Calculated properties

Calculations on Co5PdNi2 (space group R3m) (at 5 GPa) with r2SCAN meta-GGA yield an electronic density of states near the Fermi level (within about 0.2 eV) of 0.883 states/eV per atom, a spin polarization near E_F of -68.64 % and a maximum spin magnetic moment on a single atom of 1.982 Bohr magnetons.